Within r2SCAN+rVV10, Hf$_{0.5}$Zr$_{0.5}$O$_{2}$ (Pca2₁) doped with Ti at 9.38% of the cation sublattice (fully relaxed Zr$_{15}$Hf$_{14}$Ti$_{3}$O$_{64}$ supercell, one special quasi-random structure) is found to have an average Bader charge per Ti atom of 2.36 e, an average Bader charge per Hf atom of 2.73 e, an average Bader charge per Zr atom of 2.69 e and an average Bader charge per O atom of -1.34 e.
Within r2SCAN+rVV10, antipolar orthorhombic (Pbca) ZrO2 with Ti on 6.25% of the cation sites (clamped to the polar phase's (111) plane at +1% biaxial strain, in its own lowest orientation, one quasi-random Zr30Ti2O64 cell) is found to have an average Bader charge per Ti atom of 2.35 e, an average Bader charge per Zr atom of 2.69 e and an average Bader charge per O atom of -1.33 e.
Within r2SCAN+rVV10, tetragonal (P42/nmc) ZrO2 with Ti on 3.12% of the cation sites (stress-free, one quasi-random Zr31TiO64 cell) is found to have an average Bader charge per Ti atom of 2.32 e, an average Bader charge per Zr atom of 2.70 e and an average Bader charge per O atom of -1.34 e.
Within r2SCAN+rVV10, polar orthorhombic (Pca21) Hf0.5Zr0.5O2 with Ti on 18.8% of the cation sites (stress-free, one quasi-random Hf13Zr13Ti6O64 cell) is found to have an average Bader charge per Ti atom of 2.35 e, an average Bader charge per Hf atom of 2.73 e, an average Bader charge per Zr atom of 2.69 e and an average Bader charge per O atom of -1.32 e.
Hf$_{0.5}$Zr$_{0.5}$O$_{2}$ (Pca2₁) doped with Ti at 6.25% of the cation sublattice ((111) film, ε$_{xx}$ = ε$_{yy}$ = +2%, single SQS cell (Hf$_{15}$Zr$_{15}$Ti$_{2}$O$_{64}$)) was studied in r2SCAN+rVV10, where its average Bader charge per Ti atom equals 2.36 e, its average Bader charge per Hf atom equals 2.73 e, its average Bader charge per Zr atom equals 2.69 e and its average Bader charge per O atom equals -1.34 e.
monoclinic (P21/c) HfO2 with Ti on 6.25% of the cation sites (clamped to the polar phase's (001) plane at +1% biaxial strain, in its own lowest orientation, one quasi-random Hf30Ti2O64 cell) was studied in r2SCAN+rVV10, where its average Bader charge per Ti atom equals 2.35 e, its average Bader charge per Hf atom equals 2.72 e and its average Bader charge per O atom equals -1.35 e.
tetragonal (P42/nmc) HfO2 with Ti on 12.5% of the cation sites (clamped to the polar phase's (001) plane at +2% biaxial strain, in its own lowest orientation, one quasi-random Hf28Ti4O64 cell) was studied in r2SCAN+rVV10 (remark: the tetragonal cell is distorted, and is tetragonal only on average), where its average Bader charge per Ti atom equals 2.34 e, its average Bader charge per Hf atom equals 2.73 e and its average Bader charge per O atom equals -1.34 e.
monoclinic (P21/c) HfO2 with Ti on 3.12% of the cation sites (stress-free, one quasi-random Hf31TiO64 cell) was studied in r2SCAN+rVV10, where its average Bader charge per Ti atom equals 2.35 e, its average Bader charge per Hf atom equals 2.72 e and its average Bader charge per O atom equals -1.36 e.
Within r2SCAN+rVV10, Ti-doped tetragonal ZrO$_{2}$ (P42/nmc) with 12.5% of the cation sites substituted (epitaxial constraint: polar phase (001), biaxial strain 0%, orientation of lowest energy for this phase, 1 SQS, Zr$_{28}$Ti$_{4}$O$_{64}$) (remark: the tetragonal cell is distorted, and is tetragonal only on average) is found to have an average Bader charge per Ti atom of 2.34 e, an average Bader charge per Zr atom of 2.69 e and an average Bader charge per O atom of -1.33 e.